At the WC level, Ti₂PdNiGa₄ (Amm2) (remark: doubtful: it includes the strain energy of another functional's geometry) shows a formation energy of -0.5 eV per atom.
According to vdW-DF, Cu₂GeSSe₂ (Cmc2₁) (remark: doubtful: it includes the strain energy of another functional's geometry) has a formation energy of -0.2 eV per atom.
At the PET-OMat-S (machine-learned potential) level, CrTa2CN2 (I4/mmm) shows a formation energy of -0.6 eV per atom.
At the PET-MAD-S 1.6 (machine-learned potential) level, Hf₂BiAs (R3̄m) shows a formation energy of -0.6 eV per atom.
According to revTPSS, Y2Pt3PdAl2 (P3m1) (remark: doubtful: it includes the strain energy of another functional's geometry) has a formation energy of -1.1 eV per atom.
At the vdW-DF3-opt2 level, NaAgF₂ (Pmma) shows a formation energy of -1.9 eV per atom.
At the HSE06 hybrid DFT level, Ag₄Ba₂SrCaBi₄ (C2/m) shows a formation energy of -0.7 eV per atom.
According to r2SCAN meta-GGA, TlUF₆ (R3̄) has a formation energy of -3.4 eV per atom.
According to SCAN, MgAu₂SnS₄ (P4̄2m) has a formation energy of -0.5 eV per atom.
According to PET-OMAD-S (machine-learned potential), ZrIrSi (P-62m) has a formation energy of -1.1 eV per atom.
At the GGA-PBEsol level, CsGaTe2 (Ama2) shows a formation energy of -0.7 eV per atom.
At the SOGGA level, Mg₈TiSi₃O₁₆ (Pm) (remark: doubtful: it includes the strain energy of another functional's geometry) shows a formation energy of -2.9 eV per atom.
According to HSE06+D3(BJ), ordered HfSe₁.₇₅Te₀.₂₅ (P3m1) has a formation energy of -1.5 eV per atom.
At the AM05 level, Sc₅RhAu₄ (P4/mmm) (remark: doubtful: it includes the strain energy of another functional's geometry) shows a formation energy of -0.8 eV per atom.
According to rSCAN, SrBa3Ti4O12 (Amm2) (remark: doubtful: it includes the strain energy of another functional's geometry) has a formation energy of -3.5 eV per atom.
According to HSE06 hybrid DFT, Mg2ScZn (I4/mmm) (remark: doubtful: it includes the strain energy of another functional's geometry) has a formation energy of -0.2 eV per atom.
According to r2SCAN meta-GGA, Y₃C (R3̄m) has a formation energy of -0.3 eV per atom.
According to PET-OMat-S (machine-learned potential), ordered Sr₂.₅Ca₀.₅Cd₂ (P4/mmm) has a formation energy of -0.3 eV per atom.
At the GGA-PBEsol level, Cu6Ga (R-3m) shows a formation energy of 0.0 eV per atom.
At the optB88-vdW level, V2InO6 (C2/m) (remark: doubtful: it includes the strain energy of another functional's geometry) shows a formation energy of -2.4 eV per atom.
At the HSE06 hybrid DFT level, MgHgZnSe₃ (Imm2) shows a formation energy of -0.8 eV per atom.
At the PET-MAD-S 1.6 (machine-learned potential) level, HfS₂ (Fd3̄m) (remark: doubtful: it includes the strain energy of another functional's geometry) shows a formation energy of -1.8 eV per atom.
At the SevenNet-0 (machine-learned potential) level, SrHOI (P63mc) shows a formation energy of -1.9 eV per atom.
According to DFT-LDA, CaCu2Sn2 (I4/mmm) (remark: doubtful: it includes the strain energy of another functional's geometry) has a formation energy of -0.3 eV per atom.